Calculations on cubic intermetallic TiMo2 (space group Fd-3m, #227) with DFT-HSE06 yield a density of states within about 0.4 eV of the Fermi energy of 0.429 states/eV per atom. With WC, we obtain for cubic hafnium zirconium titanium nitride (Hf6ZrTiN2) (space group Fm-3m, #225) a density of states within about 0.4 eV of the Fermi energy of 0.904 states/eV per atom. With DFT-r2SCAN, we obtain for a neutral Co vacancy (next to 9 Co and 3 Pd) in Co4PdNi (space group P-6m2) (54-atom cell) (remark: doubtful) a total magnetization of the cell of 74.48 μ_B. With DFT-PBEsol, we obtain for a (010)-oriented film of intermetallic Nb3WMo2 (about 8 Å thick ({100} on the underlying tetragonal axes)) a work function φ of 3.9 eV.